Calculated properties

HfPtSe3Te (Pm) by r2SCAN+D3(BJ) -> density of states N(E) averaged over approximately EF ± 0.4 eV 0.173 states/eV per atom
TaWMo2Se8 (Pmm2), neutral Se vacancy (next to 2 Mo and 1 Ta), 24-atom cell by optB88-vdW -> density of states N(E) averaged over approximately EF ± 0.4 eV 0.222 states/eV per atom
Ga₂TeSe, ultrathin sheet by DFT-LDA (remark: doubtful) -> CBM depth below vacuum 4.33 eV
HfCoNiSi2 (I-4m2), (100) surface, 5.5 Å film by GGA-PBEsol -> calculated VBM–CBM gap 0.00 eV